| formula | symmetry | system | functional | remark | result |
|---|---|---|---|---|---|
| SbAs3 | R-3m | - | DFT-PBE | - | crystal density 5.667 g/cm³; average distance from each atom to its closest neighbor 2.599 Å; a-axis lattice constant 7.914 Å; c-axis lattice parameter 11.23 Å; mean separation ⟨d⟩ between antimony and its 3 closest neighbors 2.762 Å; mean separation ⟨d⟩ between arsenic and its 3 closest neighbors 2.617 Å |
| CsCl-type LiAg(110) | Pm-3m | 4.4 Å thin film | DFT-PBEsol | - | surface energy per unit area 0.72 J/m^2 |
| hexagonal diamond elemental tin(0001) | - | d_slab = 15.1 Å, hydrogen termination | rSCAN | doubtful: it includes the strain energy of another functional's geometry | γ (relative to bulk and molecular H2) 0.370 J/m^2 |
| Si4C3Ge | P-4m2 | neutral Si-on-Ge antisite, 32-atom cell | DFT (r2SCAN) | - | mean outward relaxation of the nearest neighbours around the defect -0.036 Å; maximum atomic displacement in the host lattice 0.037 Å |
| In2Ga3AlAs5P | P1 | - | DFT (LDA) | - | m_e* 0.04 m₀ |
| LaNbN2Cl2 | R3m | - | DFT (LDA) | - | m_e* 1.55 m₀ |
| LiCrTiO4 (lithium chromium titanium oxide) | Imma | - | PBE+U | - | maximum site-projected spin moment 2.931 μB |
| SnO | Pmn21 | sheet, 1 layer | PET-OMAD-S+D3(BJ) (machine-learned potential) | - | cleavage energy 0.60 J/m^2 |
| ScGa2Al3N6(010) | C2/m | 13.4 Å thin film | DFT-PBE | - | surface energy per unit area 2.56 J/m^2 |
| wurtzite SiGe(11-20) | P6_3mc | d_slab = 9.9 Å, hydrogen termination | DFT-PBEsol | doubtful: it includes the strain energy of another functional's geometry | γ (relative to bulk and molecular H2) 0.248 J/m^2 |
| Mg4H2O5 | P-3m1 | sheet, N = 2 layers | revPBE+D3(BJ) | - | ionisation energy 3.50 eV |
| RhPt(11-20) | R-3m | 9.5 Å thin film | DFT-PBEsol | - | average distance from each atom to its closest neighbor 2.639 Å; slab thickness d between the centres of the outermost atoms 8.011 Å; minimum distance between any two atoms 2.603 Å |
| TaWMo2(110) | Fm-3m | 9.1 Å thin film | DFT-PBE | - | calculated band gap 0.00 eV |
| HfTi3Si3Ge | Pm | - | SCAN | doubtful: it includes the strain energy of another functional's geometry | formation energy -0.75 eV per atom |
| ReSb4 | P-1 | - | PET-OMAD-S (machine-learned potential) | - | formation energy 0.18 eV per atom |
| CoAg2Al3 | P3m1 | - | DFT-PBE | - | electronic density of states near the Fermi level (within about 0.4 eV) 0.472 states/eV per atom; spin polarisation near the Fermi level -18.33 %; maximum site-projected spin moment 0.597 μB |